| Formula | Symmetry | Functional | Result |
|---|---|---|---|
| RuPSe | P21/c | hybrid DFT (HSE06) | theoretical band gap 0.82 eV |
| Mo2FeBe3 | P63/mmc | DFT (r2SCAN) | net magnetic moment 0.00 μB per atom |